r2SCAN run on Mg at the Σ9 (114)[1-10] symmetric tilt grain boundary in bcc Mo, substituting for Mo 1.9 Å from the boundary plane, one solute atom per 0.84 nm² (remark: this method missed its lab check) finished: E_seg relative to a substitutional site in bulk Mo (negative if bound) = -0.13 eV
r2SCAN run on Cu at the Mo(110)/TiN(001) coincidence interface, lowest-energy interstitial site, 1 solute per 0.84 nm², 12:10 surface-cell coincidence, twist 26.2°, TiN strain -1.9% and -4.1% (remark: not checked against measurements; an idealized interface, with no sites tried inside the TiN) finished: E_seg relative to a substitutional site in bulk Mo (negative if bound) = -1.23 eV
r2SCAN run on Si at the Mo/β-Si3N4 coincidence phase boundary, (110) plane of Mo against (0001) plane of β-Si3N4, one solute per 1.05 nm² of interface, lattice-matched at 15:2 surface cells with a 19.5° twist, mismatch strain of 3.6% and 1.5% taken up by Si3N4 (remark: not checked against measurements; an idealized interface, with no sites tried inside the Si3N4) finished: segregation energy at the most stable site, relative to a substitutional site in bulk Mo (negative = favorable segregation) = -0.67 eV
r2SCAN run on zinc at the coincidence-lattice interface of molybdenum (110) with the aluminum-terminated (0001) face of α-phase Al2O3, lowest-energy interstitial site, 1 solute per 0.77 nm², 11:4 surface-cell coincidence, twist 7.1°, Al2O3 strain 2.4% and -3.9% (remark: not checked against measurements; an idealized interface, with no sites tried inside the Al2O3; the cell's two interfaces act on each other across the thin layer) finished: E_seg relative to a substitutional site in bulk Mo (negative if bound) = -1.21 eV
r2SCAN run on Cl solute at the CSL-matched Mo(110)‖Ti(0001) interface, substituting on the most open Mo site, one solute atom per 1.05 nm², matched at 15:14 surface cells, rotated by 0.4°, Ti strained by 1.4% and -0.6% (remark: not checked against measurements; an idealized interface, with no sites tried inside the Ti; the partner has distorted; a lower, rearranged form isn't counted; the solute relaxes over 1 Å off that site) finished: E_seg relative to a substitutional site in bulk Mo (negative if bound) = -1.96 eV